First-principles data

tetragonal Ba₂CuIO₆ in I4/mmm, #139 by DFT-r2SCAN -> bulk resistivity times mean free path along the axis where the product is largest 92.2 ×10⁻¹⁶ Ω m², spin polarization P of the electric current 2 %
monoclinic La₃Pt₂Ga₄ in C2/m, #12 by DFT-r2SCAN -> bulk resistivity times mean free path along the axis where the product is largest 37.0 ×10⁻¹⁶ Ω m²
La2NiAuN in P4/mmm by DFT-r2SCAN -> bulk resistivity times mean free path along the axis where the product is largest 14.4 ×10⁻¹⁶ Ω m², spin polarization P of the electric current 18 %
CaAcRhZn in Amm2 by DFT-r2SCAN -> bulk resistivity times mean free path along the axis where the product is largest 29.2 ×10⁻¹⁶ Ω m²
orthorhombic LaGeS₃ in Pna2₁, #33 by DFT-r2SCAN -> bulk resistivity times mean free path along the axis where the product is largest 973 ×10⁻¹⁶ Ω m²
tetragonal Ti₃Rh₄Cu in P4/mmm, #123 by DFT-r2SCAN -> bulk resistivity times mean free path along the axis where the product is largest 18.4 ×10⁻¹⁶ Ω m²
tetragonal Ba₂SrAlO in P4/mmm, #123 by r2SCAN+rVV10 -> bulk resistivity times mean free path along the axis where the product is largest 53.4 ×10⁻¹⁶ Ω m²
Ba2AlSn3 in Cm by DFT-r2SCAN -> bulk resistivity times mean free path along the axis where the product is largest 41.7 ×10⁻¹⁶ Ω m²
monoclinic Sc₅SbTe₅ in C2/m, #12 by r2SCAN+rVV10 -> bulk resistivity times mean free path along the axis where the product is largest 32.8 ×10⁻¹⁶ Ω m²
Cu7As in Pmmn by r2SCAN+rVV10 -> bulk resistivity times mean free path along the axis where the product is largest 33.1 ×10⁻¹⁶ Ω m²
orthorhombic Ta₆WMo₅ in Immm, #71 by DFT-r2SCAN -> bulk resistivity times mean free path along the axis where the product is largest 8.25 ×10⁻¹⁶ Ω m²
TaV2PtN in P4/mmm by DFT-r2SCAN -> bulk resistivity times mean free path along the axis where the product is largest 22.1 ×10⁻¹⁶ Ω m²